Simulation summary

CCHCHCHCO adsorbed on the Ir(100) surface; RPBE//rev-vdW-DF2 (remark: the same calculation in rev-vdW-DF2 missed its lab check); E_f [CH4(g)/H2O(g)/H2(g) reference] 6.61 eV